Simulation summary

formula, space group, system, functional, remark, result
monoclinic HfO2, P21/c, "interstitial W, charge +2, atom: W with 7 O at 2.05 to 2.32 Å and 3 Hf at 2.55 to 2.83 Å, part of the defect", PBEsol ΔSCF on r²SCAN geometries, "such values missed their lab check, which had only other elements", ΔE_B(W 4f) relative to W_Hf (q = +2) -3.73 eV
2H-WSe2, -, "complex of a Se monovacancy and a P-on-Se substitution, 2H polytype, at the measured lattice, charge -1, atom: W with 1 P at 2.42 Å and 4 Se at 2.51 to 2.53 Å, 2.4 Å from the defect", PBEsol ΔSCF on r²SCAN geometries, "such values missed their lab check, which had only other elements", W 4f core-level shift relative to the perfect crystal -0.56 eV